{"formula": "Ti(OiPr)4 adsorbed on bare Co(0001)", "case": "adsorbed without dissociation, 0.68/nm²", "xc": "r2SCAN+rVV10", "length of the shortest adsorbate-to-surface O-Co bond [Å]": 2.09, "largest adsorption-induced change in Ti-O bond length [Å]": 0.053, "largest adsorption-induced change in C-O bond length [Å]": 0.027, "largest adsorption-induced change in C-H bond length [Å]": 0.013}
{"formula": "H2O adsorbed on Co/Si-terminated CoSi(100)", "xc": "rev-vdW-DF2", "d(O_ads–Co_surf), shortest [Å]": 2.10, "d(O–H) in the adsorbate [Å]": 0.98}